{"compound": "SnO (stannous oxide)", "system": "two-dimensional (2D) nanosheet, +2.4% uniaxial strain along a shortest lattice vector", "method": "DFT (PBE)", "lowest zone-center optical phonon frequency (negative if imaginary) [cm^-1]": 102.1}
{"compound": "YSc2GaN4", "space_group": "R3m", "method": "PET-MAD-S 1.6 (machine-learned potential)", "bulk elastic modulus [GPa]": 189}
{"compound": "Sc6SnB2Sb", "space_group": "P4/mmm", "method": "DFT (r2SCAN)", "density of states N(E) averaged over approximately EF ± 0.2 eV [states/eV per atom]": 0.333}
{"compound": "rhombohedral Li₂TiWO₆", "space_group": "R3", "method": "hybrid DFT (HSE06)", "calculated lowest direct band-gap energy E_dir [eV]": 4.248}